Calculated properties

| Crystal | Functional | Remark | Result |
|---|---|---|---|
| LaYO₃/Ba₀.₅Sr₀.₅ZrO₃, (001) orientation, at the in-plane lattice constant of Ba₀.₅Sr₀.₅ZrO₃ | a dielectric-dependent hybrid+SOC | - | band offset VBM(LaYO₃) − VBM(Ba₀.₅Sr₀.₅ZrO₃) 0.301 eV; computed bandgap of LaYO₃ 6.89 eV; computed bandgap of Ba₀.₅Sr₀.₅ZrO₃ 5.50 eV |
| NaTaO₃/Ba₀.₅Pb₀.₅Hf₀.₂₅Ge₀.₇₅O₃, (001) orientation, at the in-plane lattice constant of LaGaO₃ | a dielectric-dependent hybrid+SOC | - | band offset VBM(NaTaO₃) − VBM(Ba₀.₅Pb₀.₅Hf₀.₂₅Ge₀.₇₅O₃) -1.09 eV; computed bandgap of NaTaO₃ 4.48 eV; computed bandgap of Ba₀.₅Pb₀.₅Hf₀.₂₅Ge₀.₇₅O₃ 3.25 eV |
| AlGaAs (43.75% Al)/GeSn (12.5% Sn), (110) orientation, at the in-plane lattice constant of Ge | HSE06+SOC | - | band offset VBM(Al₀.₄₃₇₅Ga₀.₅₆₂₅As) − VBM(Ge₀.₈₇₅Sn₀.₁₂₅) -1.14 eV; computed bandgap of Al₀.₄₃₇₅Ga₀.₅₆₂₅As 1.92 eV; computed bandgap of Ge₀.₈₇₅Sn₀.₁₂₅ 0.266 eV |
| In₀.₁₂₅Al₀.₈₁₂₅Ga₀.₀₆₂₅N/GaN, (0001) orientation, at the in-plane lattice constant of In₀.₁₂₅Ga₀.₈₇₅N | HSE06+SOC | this method failed a lab check: barrier for holes | band offset VBM(In₀.₁₂₅Al₀.₈₁₂₅Ga₀.₀₆₂₅N) − VBM(GaN) -0.385 eV |
| β-Al₀.₅In₀.₅GaO₃/β-AlIn₀.₅Ga₀.₅O₃, (−201) orientation, at the in-plane lattice constant of β-AlIn₀.₅Ga₀.₅O₃ | a dielectric-dependent hybrid+SOC | this method failed a lab check: barrier for holes | band offset VBM(β-Al₀.₅In₀.₅GaO₃) − VBM(β-AlIn₀.₅Ga₀.₅O₃) 0.190 eV |
| K0.5Ag0.5TaO3/Sr0.5Pb0.5TiO3 on SrTiO3(001) | a dielectric-dependent hybrid+SOC | - | band offset VBM(K₀.₅Ag₀.₅TaO₃) − VBM(Sr₀.₅Pb₀.₅TiO₃) -0.852 eV; computed bandgap of K₀.₅Ag₀.₅TaO₃ 3.50 eV; computed bandgap of Sr₀.₅Pb₀.₅TiO₃ 2.54 eV |
| Cd0.25Mg0.75S0.9375Se0.0625/Al0.0625Ga0.9375P0.875Sb0.125 on Ge(110) | HSE06+SOC | - | band offset VBM(Cd₀.₂₅Mg₀.₇₅S₀.₉₃₇₅Se₀.₀₆₂₅) − VBM(Al₀.₀₆₂₅Ga₀.₉₃₇₅P₀.₈₇₅Sb₀.₁₂₅) -2.00 eV; computed bandgap of Cd₀.₂₅Mg₀.₇₅S₀.₉₃₇₅Se₀.₀₆₂₅ 3.61 eV; computed bandgap of Al₀.₀₆₂₅Ga₀.₉₃₇₅P₀.₈₇₅Sb₀.₁₂₅ 1.63 eV |
| ZnO/Mg₀.₁₈₇₅Cd₀.₀₆₂₅Zn₀.₇₅O, (0001) orientation, at the in-plane lattice constant of ZnO | HSE06+SOC | this method failed a lab check: barrier for holes | band offset VBM(ZnO) − VBM(Mg₀.₁₈₇₅Cd₀.₀₆₂₅Zn₀.₇₅O) 0.156 eV |